Calculated properties

The reaction O-H* + Ir(acac)3 → O-Ir(acac)2* + Hacac (first ligand exchange) on hydroxylated monoclinic HfO2(-111) with 2.3 terminal and 2.3 bridging OH/nm² (slab model with a 1.31 nm² lateral cell) was studied in HSE06-D3(BJ)//r2SCAN+rVV10 (remark: r2SCAN+rVV10 missed its lab check on barriers; a structure isn't fully relaxed; crowded by its periodic images), where its transition-state energy relative to the separated reactants equals 0.16 eV.
Within rev-vdW-DF2 on r2SCAN+rVV10 geometries, the reaction Si-Si + H2O → Si-OH + H-Si of one molecule with one Si-Si bond in a-Si:H with 10 at.% H (H12Si108 model) (at one 2.45 Å bond picked for a low transition state, with the attacked Si bonded to 1 H and 3 Si, and the leaving Si to 4 Si at angles of 109°, 119° and 122° to the bond) (remark: barely checked against measurements; a learned potential made the glass; some cells of the glass have a lower form; probably about 0.2 eV too low, to judge by coupled cluster on molecules) is found to have a transition-state energy relative to the gas-phase molecule and pristine glass of 0.71 eV.
The reaction [C5H5N]* + Ru(PhEt)(Et-chd) → [C5H5N]Ru(PhEt)* + Et-chd (Ru(PhEt)(Et-chd) = (1-ethyl-1,4-cyclohexadiene)(ethylbenzene)ruthenium) at a full inhibitor layer of pyridine (bound by pyridine → pyridine*; 2.5 per nm²) on bare Ru(0001) (1.57 nm² cell) was studied in rev-vdW-DF2//r2SCAN+rVV10 (remark: not checked against measurements; from a constrained structure, not a true saddle), where its transition-state energy relative to the separated reactants equals 1.28 eV and its activation energy from the adsorbed state equals 2.19 eV.
The reaction [C4H9S]* + Mo(NMe2)4 → NMe2* + [C4H9S]Mo(NMe2)3 (Mo(NMe2)4 = tetrakis(dimethylamido)molybdenum) at a full inhibitor layer of butanethiol (bound by BuSH → C4H9S* + ½ H2; 5.6 per nm²) on clean (100)-oriented TiN surface (1.78 nm² of surface per supercell) was studied in optB88-vdW//r2SCAN+rVV10 (remark: not checked against measurements; from a constrained structure, not a true saddle; its electronic state is in doubt; the reference layer relaxed to a lower form), where its transition-state energy relative to the separated reactants equals 6.69 eV and its activation energy from the adsorbed state equals 7.50 eV.
Within optB88-vdW//r2SCAN+rVV10, the reaction O-H* + HfCl4 → O-HfCl3* + HCl at a full inhibitor layer of dichlorodimethylsilane (bound by SiMe2Cl2 + H* → SiC2H6Cl* + HCl; 2.8 per nm²) on amorphous SiO2 film surface with an areal OH density of 4.1/nm² (1.45 nm² of surface per supercell) (remark: not checked against measurements; one patch of a glass that a learned potential made; the slab has a lower form) is found to have a transition-state energy relative to the separated reactants of 0.11 eV, an activation energy from the adsorbed state of 0.71 eV, a transition-state energy difference between the inhibited and uninhibited surfaces (inhibited − uninhibited, each at its best site) of 0.80 eV, a reaction energy from the separated reactants to the adsorbed products of -0.27 eV and a reaction energy including product desorption, relative to the separated reactants of 0.19 eV.
The reaction C=C + H2O → C(OH)-CH of one molecule with one C=C bond in amorphous carbon hydrogenated to 36 at.% H (model composition C96H54) (at one 1.37 Å bond picked for a low product, with the attacked C bonded to 1 H and 2 C, and the double bond's other C to 3 C at angles of 108° and 127° to the bond) was studied in rev-vdW-DF2 on r2SCAN+rVV10 geometries (remark: barely checked against measurements; the glass is a bond-switching model; probably about 0.2 eV too low, to judge by coupled cluster on molecules), where its transition-state energy relative to the gas-phase molecule and pristine glass equals 2.30 eV and its energy barrier relative to the most stable pre-reaction complex at the bond equals 2.66 eV.
Within RPBE//r2SCAN+rVV10, the reaction O-H* + SiH3(NiPr2) → O-SiH3* + HNiPr2 (first ligand exchange) on hydroxylated wurtzite ZnO(0001), with 5.6 bridging OH per nm² (1.08 nm² cell) (remark: r2SCAN+rVV10 missed its lab check on barriers; a barrierless path may exist; the polar slab has an unscreened field) is found to have a transition-state energy relative to the separated reactants of 0.44 eV and an activation energy of the reverse reaction starting from the adsorbed products of 0.13 eV.
The reaction O-H* + Ru(tmm)(CO)3 → O-Ru(CO)3(tmm·H)* (Ru(tmm)(CO)3 = tricarbonyl(trimethylenemethane)ruthenium) at a full inhibitor layer of pyridine (bound by pyridine + H* → C5H6N*; 1.4 per nm²) on amorphous TiO2 with 4.1 OH per nm² (1.46 nm² cell) was studied in ωB97M-V//r2SCAN+rVV10 (remark: not checked against measurements; a higher saddle may lie on the way; an unconfirmed saddle; one patch of a glass that a learned potential made; the reference layer relaxed to a lower form), where its transition-state energy relative to the separated reactants equals 0.46 eV and its activation energy from the adsorbed state equals 1.25 eV.
The reaction Si-C + HBr → Si-Br + H-C of one molecule with one Si-C bond in a-SiCN:H with 39 at.% H (modeled as Si36N22C28H54) (lowest obtained in a survey of bonds of the same type) was studied in r2SCAN on r2SCAN+rVV10 geometries (remark: barely checked against measurements; the glass is a bond-switching model; probably about 0.2 eV too low, to judge by coupled cluster on molecules; the molecule may have easier ways to react), where its transition-state energy relative to the gas-phase molecule and pristine glass equals 0.09 eV.
Within r2SCAN on r2SCAN+rVV10 geometries, the reaction Si-H + H2 → Si-H + H2 of one molecule with one Si-H bond in Si44N62H26 supercell representing amorphous SiN:H with 20 at% H (attack at Si bearing 1 H and 3 N, leaving H attached to 1 Si, at one 1.49 Å bond selected for a low-energy TS) (remark: barely checked against measurements; the glass is a bond-switching model; other bonds change too; probably about 0.2 eV too low, to judge by coupled cluster on molecules) is found to have a transition-state energy relative to the gas-phase molecule and pristine glass of 2.18 eV and an energy barrier relative to the most stable pre-reaction complex at the bond of 2.12 eV.
The reaction O-H* + RuO4 → O* and (RuO4·H)* on OH-terminated disordered RuO2 layer on Ru(0001) at 3.8 OH/nm², modelling native ruthenium oxide (1.57 nm² of surface per supercell) was studied in r2SCAN+rVV10 (remark: this method missed its lab check on barriers; one patch of a glass that a learned potential made; other bonds change too), where its transition-state energy relative to the separated reactants equals -1.50 eV.
Within rev-vdW-DF2 on r2SCAN+rVV10 geometries, the reaction Si-OH + NH3 → Si-NH2 + H2O of one molecule with one Si-OH bond in amorphous SiO2 with one OH group to six Si (modelled as Si36O75H6) (at one 1.61 Å bond picked as typical, with the attacked Si bonded to 4 O, and the leaving O to 1 H and 1 Si at an angle of 119° to the bond) (remark: barely checked against measurements; the glass is a bond-switching model; probably about 0.2 eV too low, to judge by coupled cluster on molecules) is found to have a transition-state energy relative to the gas-phase molecule and pristine glass of 1.18 eV and an energy barrier relative to the most stable pre-reaction complex at the bond of 1.66 eV.